DFT results

formula & space group & system & method & remark & result & experiment \\
\hline
TiWVC3 & P3m1 & +0.5% biaxial strain in the (10-10) plane & TPSS & - & D(E) averaged from about 0.2 eV below to about 0.2 eV above E$_{F}$ 0.485 states/eV per atom & - \\
L10 VIr & P4/mmm & - & rMS-RPBEl & - & D(E) averaged from about 0.2 eV below to about 0.2 eV above E$_{F}$ 1.037 states/eV per atom; Fermi-surface average of v$_{F}$ 4.576 10⁵ m/s & - \\
TaTiC & Pmmn & on the lattice of ZrTiC & SCAN+rVV10 & - & D(E) averaged from about 0.2 eV below to about 0.2 eV above E$_{F}$ 0.590 states/eV per atom & - \\
Cr3Si-type Nb$_{3}$Sb & - & (110) biaxial strain, ε = +2.4% & vdW-DF3-opt2 & - & D(E) averaged from about 0.2 eV below to about 0.2 eV above E$_{F}$ 0.599 states/eV per atom; E(ε) − E(0) 18.07 meV/atom; mean in-plane normal stress in the tension-positive convention 6.441 GPa & - \\
Sc$_{3}$GaO & Pm$\bar{3}$m & - & r²SCAN+D3(BJ)-ATM & - & D(E) averaged from about 0.2 eV below to about 0.2 eV above E$_{F}$ 0.578 states/eV per atom; ħω_p (directional average) 3.671 eV; direction-averaged ρλ 14.20 10⁻¹⁶ Ω m² & - \\
Ir$_{4}$Cu$_{3}$ & R3 & pressure: 20 GPa & DFT (LDA) & - & D(E) averaged from about 0.2 eV below to about 0.2 eV above E$_{F}$ 0.894 states/eV per atom & - \\
D03 Fe3Ga & Fm-3m & at 2 GPa & WC & - & D(E) averaged from about 0.2 eV below to about 0.2 eV above E$_{F}$ 0.970 states/eV per atom; Fermi-surface average of v$_{F}$ 2.436 10⁵ m/s; spin polarization near E$_{F}$ -45.49 %; maximum spin magnetic moment on a single atom 2.428 μB & Fe3Ga (Fm-3m) at ambient pressure: ordered moment = 2.18 μB (for Fe, 298 K, site D) \\
BaTi2N3 & Immm & - & r²SCAN+SOC & - & D(E) averaged from about 0.2 eV below to about 0.2 eV above E$_{F}$ 0.376 states/eV per atom & - \\
YScCu$_{2}$Ge$_{2}$ & P3m1 & - & SCAN & - & D(E) averaged from about 0.2 eV below to about 0.2 eV above E$_{F}$ 0.185 states/eV per atom & - \\
NiSn & P63/mmc & +1.5% uniaxial strain along [0001] & DFT-HSE06 & - & D(E) averaged from about 0.2 eV below to about 0.2 eV above E$_{F}$ 0.403 states/eV per atom; Fermi-surface average of v$_{F}$ 9.233 10⁵ m/s; E(ε) − E(0) 1.529 meV/atom; uniaxial tensile stress (negative in compression) 1.876 GPa & - \\
Ti$_{4}$RuPd & P4/mmm & -3% (001) biaxial strain, out-of-plane dimension fixed & DFT-r2SCAN & doubtful: the average over energy may be far from the value at the Fermi level itself, and can even change the other way & D(E) averaged from about 0.2 eV below to about 0.2 eV above E$_{F}$ 0.622 states/eV per atom & - \\
ZrAgGa$_{2}$ & P4/mmm & pressure: 3 GPa & DFT-PBEsol & - & D(E) averaged from about 0.2 eV below to about 0.2 eV above E$_{F}$ 0.348 states/eV per atom; Fermi-surface average of v$_{F}$ 6.365 10⁵ m/s & - \\
Ag$_{5}$AuCu$_{2}$ & I4/mmm & - & DFT-r2SCAN & - & D(E) averaged from about 0.2 eV below to about 0.2 eV above E$_{F}$ 0.262 states/eV per atom & - \\
NbRh$_{2}$Al & P4/mmm & - & DFT (LDA) & - & D(E) averaged from about 0.2 eV below to about 0.2 eV above E$_{F}$ 0.526 states/eV per atom; Fermi-surface average of v$_{F}$ 5.828 10⁵ m/s & - \\
La$_{2}$Co$_{2}$GeSi & P4mm & - & DFT-r2SCAN & - & D(E) averaged from about 0.2 eV below to about 0.2 eV above E$_{F}$ 0.642 states/eV per atom; spin polarization near E$_{F}$ -5.25 %; maximum spin magnetic moment on a single atom 0.740 μB & - \\
BaVNiP$_{2}$ & I$\bar{4}$m2 & (110) biaxial strain, ε = +1.6% & DFT-HSE06 & - & D(E) averaged from about 0.2 eV below to about 0.2 eV above E$_{F}$ 0.174 states/eV per atom; spin polarization near E$_{F}$ 50.78 %; maximum spin magnetic moment on a single atom 1.641 μB & - \\
Mo3Au2 & I4/mmm & - & DFT-r2SCAN & - & D(E) averaged from about 0.2 eV below to about 0.2 eV above E$_{F}$ 0.644 states/eV per atom & - \\
Mg$_{4}$CuGa & I422 & (100) biaxial strain, ε = -3% & DFT-PBEsol & - & D(E) averaged from about 0.2 eV below to about 0.2 eV above E$_{F}$ 0.370 states/eV per atom; mean in-plane normal stress in the tension-positive convention -1.967 GPa & - \\
HfAgGe & P$\bar{6}$m2 & - & DFT-PBEsol & - & D(E) averaged from about 0.2 eV below to about 0.2 eV above E$_{F}$ 0.567 states/eV per atom; ħω_p (directional average) 3.050 eV; basal-plane Drude plasma energy ħω_p 2.722 eV; ħω_p,c 3.616 eV; direction-averaged ρλ 18.76 10⁻¹⁶ Ω m²; resistivity–mean free path product in the basal plane 25.15 10⁻¹⁶ Ω m² & - \\
WRu2Zn & Fm-3m & at 10 GPa & WC & - & D(E) averaged from about 0.2 eV below to about 0.2 eV above E$_{F}$ 0.154 states/eV per atom; Fermi-surface average of v$_{F}$ 5.316 10⁵ m/s & - \\
In4BiSb2Se & I-42m & - & DFT (LDA) & - & D(E) averaged from about 0.2 eV below to about 0.2 eV above E$_{F}$ 0.259 states/eV per atom & - \\
antiperovskite Ti$_{3}$AlC & - & +0.75% strain applied along the [110] axis & DFT-HSE06 & - & D(E) averaged from about 0.2 eV below to about 0.2 eV above E$_{F}$ 0.429 states/eV per atom; E(ε) − E(0) 0.662 meV/atom; uniaxial tensile stress (negative in compression) 1.954 GPa & - \\
C15 CsBi$_{2}$ & - & - & DFT-PBEsol & doubtful & D(E) averaged from about 0.2 eV below to about 0.2 eV above E$_{F}$ 0.725 states/eV per atom & - \\
VRu2Zn & P4/mmm & - & PBEsol+SOC & - & D(E) averaged from about 0.2 eV below to about 0.2 eV above E$_{F}$ 0.698 states/eV per atom; Fermi-surface average of v$_{F}$ 3.365 10⁵ m/s & - \\